First-principles data

## Mg19P2N10Te in No. 194, (0001) face
DFT (r2SCAN) results
remark: may be polar
surface energy σ: 1.20 J/m2

## CoMo in No. 11, (1 1 -1) face
DFT (r2SCAN) results
surface energy σ: 2.75 J/m2

## BeLi4Se3 in No. 88, (1 0 0) face
DFT (r2SCAN) results
surface energy σ: 0.30 J/m2

## MoN in Pm-3m, (211) surface
DFT (r2SCAN) results
surface energy σ: 1.93 J/m2

## BaSr3Si2 in Pmn21, (010) surface
DFT (r2SCAN) results
surface energy σ: 0.58 J/m2

## La2SrTe4 in No. 122, (1 0 0) face
DFT (r2SCAN) results
surface energy σ: 0.50 J/m2

## OsTcSb4 in No. 10, (0 1 1) face
DFT (r2SCAN) results
surface energy σ: 0.99 J/m2

## IrFeTiSi in No. 216, (1 1 1) face
DFT (r2SCAN) results
surface energy σ: 1.95 J/m2